compound	system	theory	remark	QTAIM charge of the molecule [e]	ratio of the molecule's spin magnetic moment to its gas-phase value	length of the intramolecular bond (r_intra) [Å]	largest single-atom displacement of the glass network [Å]	strain energy of the glass network [eV]
amorphous phase of GeS2	one triplet O2 molecule, at one cell's lowest site, centred 2.77 Å from the nearest atom of the undisturbed glass, closest contact O to S 3.29 Å, at rest	r2SCAN+rVV10	a learned potential made the glass; the search can miss sites where the gas takes an electron or reacts	-0.05	0.98	1.227	1.08	0.02